Calculated properties

r²SCAN+rVV10 with HSE06 band edges gives 1L hafnium disulfide contacted by cobalt(0001) (remark: this method failed a lab check: a barrier's change between two contacts, against spectra) an n-SBH of 0.310 eV and a p-SBH of 1.74 eV.